Calculated properties

Zn<sub>3</sub>CdAs<sub>4</sub>O<sub>14</sub> [No. 1] by PBEsol -> volume 12.4 Å³ per atom
BiTaO4 [P-1], Ce substituting for Ta (site 1 of 2), 1 in 4 by r2SCAN-L (remark: doubtful: it includes the strain energy of another functional's geometry) -> substitution energy 1.54 eV
ZrSn<sub>2</sub>S<sub>5</sub>Se [No. 8] by HISS -> theoretical band gap 1.64 eV
CaGa<sub>2</sub>SnO<sub>6</sub> [No. 148] by PBEsol -> volume 12.9 Å³ per atom
In<sub>7</sub>GaAs<sub>5</sub>Sb<sub>3</sub> [No. 160], point defect V<sub>Sb</sub><sup>×</sup> (site 1 of 3), periodic cell with 48 atoms by r²SCAN -> theoretical gap between filled and empty levels 0.000 eV
YInBi<sub>2</sub>, (110)-oriented slab, around 9 angstroms thick, outermost yttrium swapped out for scandium by MS0 (remark: doubtful) -> density of states within about 0.2 eV of the Fermi level 0.534 states/eV per atom
Y3O4Cl [Cmcm] by HSE06 -> theoretical widest gap near the Fermi level 5.749 eV, theoretical gap between filled and empty levels 5.749 eV
In<sub>7</sub>As<sub>5</sub>Sb<sub>2</sub> [No. 119], point defect Pb<sub>In</sub> (site 4 of 4), 1 of 14 replaced by HSE06 -> theoretical gap between filled and empty levels 0.000 eV